Computed values

Calculations on the (112) surface of FeIr3 (space group I4/mmm) with r2SCAN meta-GGA yield a surface energy per unit area of 2.38 J/m2.
With r2SCAN meta-GGA, we obtain for the (331) surface of Zr6Cu16Al7 (space group Fm-3m) a surface energy per unit area of 2.08 J/m2.